Simulation summary

MgBeHg2Te4 (P3m1) was studied in HSE06, where its calculated Eg (direct) equals 0.988 eV and its mh* (harmonic average over directions) equals 0.225 m₀. Within HSE06@PBE, Zr2AlNaO6 (Pmm2) is found to have a calculated Eg (direct) of 4.330 eV. Within HSE06, CdPbSe2 (P3m1) is found to have a calculated Eg (direct) of 1.868 eV and a mh* (harmonic average over directions) of 0.965 m₀. La3NbO7 (Pnma) (+2.4% biaxial strain in the (100) plane, other dimensions held) was studied in GW (G₀W₀@r2SCAN), where its calculated Eg (direct) equals 4.794 eV.